{"compound": "AlIn3N4", "space_group": "P3m1, #156", "system": "at the lattice parameters of Ga3AlN4", "method": "GW (G0W0 from PBE)", "theoretical band gap [eV]": 1.57}
{"compound": "Hf2CoCu", "space_group": "P4/mmm", "method": "PBE", "theoretical band gap [eV]": 0.00}
{"compound": "B2 CoGa", "space_group": "Pm-3m", "system": "-1.6% uniaxial strain along [111]", "method": "WC", "theoretical band gap [eV]": 0.00}
{"compound": "IN2ScV2", "space_group": "P-6m2, #187", "method": "LDA", "theoretical band gap [eV]": 0.00}